| formula | symmetry | system | method | remark | result | expt. |
|---|---|---|---|---|---|---|
| Ge2Si | P-3m1 | -1.5% biaxial strain in the (0001) plane | GGA-PBEsol | - | calculated band gap 0.22 eV | - |
| Ga₃SbNAs₃ | Pmm2 | - | HISS | - | calculated band gap 0.00 eV | - |
| Ti₂TaNbC₄ | P4mm | - | r2SCAN+SOC | - | formation energy -0.92 eV/atom | - |
| Sc₄HfTiIr₆ | C2/m | under biaxial strain of +1% in the (100) plane, other dimensions fixed | GGA-PBEsol | - | lowest optical phonon at the zone centre (negative if imaginary) 59.38 cm⁻¹ | - |
| Sc₂CaSnO₆ | R3 | - | MACE-MPA-0 (machine-learned potential) | without LO-TO splitting | highest zone-center phonon 620 cm-1 | - |
| Li₂SiSe₃ | Imm2 | - | B3LYP | - | bulk modulus 31 GPa | - |
| α-hexaboron monoxide | - | P = 6 GPa | PET-MAD-S 1.6 (machine-learned potential) | - | mean lattice thermal conductivity at 300 K 157.9 W/(m K); lattice thermal conductivity across the c axis at 300 K 172.8 W/(m K); lattice thermal conductivity along the c axis at 300 K 128.1 W/(m K); mean lattice thermal conductivity at 300 K with a single isotope of each element 181.3 W/(m K) | - |
| bcc elemental lead | - | - | MEAM (force field) | - | energy relative to the fcc structure 28.70 meV/atom | - |
| ordered Ga₀.₅Al₀.₅N | P3m1 | P = 12 GPa | GLLB-SC | - | electron effective mass 0.27 m_e | - |
| NbNi6Al | P-6m2 | - | GGA-PBEsol | doubtful | resistivity at 300 K 42.7 μΩ cm | - |
| ordered Hf₀.₂₅Ti₀.₇₅Zn | I4/mmm | - | GGA-PBEsol | - | density of states within about 0.4 eV of the Fermi level 0.941 states/eV per atom; shear modulus (Hill average) 42.54 GPa; Young's modulus (Hill average) 114.2 GPa; highest zone-centre vibration of the computed cell 277.5 cm⁻¹; Poisson's ratio (Hill average) 0.343 | - |
| Ag₂PS₄ | I4̄2m | - | mBEEF | - | density of states within about 0.2 eV of the Fermi level 0.485 states/eV per atom | - |
| Mo₂Pd₅Ir | Amm2 | - | HSE | - | density of states within about 0.2 eV of the Fermi level 0.484 states/eV per atom | - |
| GeSi7C2 | R3m | at 4 GPa | PBEsol+D3(BJ) | - | density of states within about 0.2 eV of the Fermi level 0.103 states/eV per atom | - |
| SnCdS₂ | P3̄m1 | - | TM | - | volume 22.4 Å³/atom | - |
| CaZrSb₂ | Cm | - | DFT-LDA | - | density of states within about 0.4 eV of the Fermi level 0.366 states/eV per atom | - |
| ordered Ga₀.₈Al₀.₂Sb | I4̄ | - | mTASK | - | calculated band gap 1.16 eV | Ga0.8Al0.2Sb (alloy, F-43m): band gap 0.94 eV (300 K, cast ingot, p-type 8.6e17 to 2.8e18 cm-3, optical) |
| ZnAsS | Pmn2₁ | - | r2SCAN+rVV10 | - | volume 18.6 Å³/atom | - |
| V₄CN | P3̄m1 | - | HSE | - | lowest optical phonon at the zone centre (negative if imaginary) 96.91 cm⁻¹ | - |
| W₃MoSe₂Te₆ | P3m1 | - | SCAN | doubtful: it includes the strain energy of another functional's geometry | formation energy -0.18 eV/atom | - |
| YSc₂In₃ | P4/mmm | - | r²SCAN | - | resistivity times mean free path, ρλ (along c) 35.22 10⁻¹⁶ Ω m² | - |
| PdB4 | R-3m | - | MACE-MPA-0 (machine-learned potential) | - | volume 8.4 Å³/atom | - |
| Ta₇Cr | Cmmm | - | SevenNet-l3i5 (machine-learned potential) | - | shear modulus (Hill average) 22.70 GPa; Young's modulus (Hill average) 65.55 GPa; Poisson's ratio (Hill average) 0.444; longitudinal speed of sound in a polycrystal 3.815 km/s; transverse speed of sound in a polycrystal 1.211 km/s; elastic Debye temperature 157.6 K | - |
| Hf₃Si₂ | P4/mbm | (001)-plane biaxial strain: -0.5% | PET-OMat-S (machine-learned potential) | - | energy relative to the unstrained cell 0.790 meV/atom; mean in-plane stress, positive in tension -1.420 GPa | - |